DFT results

MACE-MPA-0 (machine-learned potential) run on NiCo₂Sn₂ (space group #51) finished: formation enthalpy = -0.10 eV atom⁻¹
PET-OMat-S (machine-learned potential) run on MnPt2Ni4 (space group C2/m) finished: formation enthalpy = -0.10 eV atom⁻¹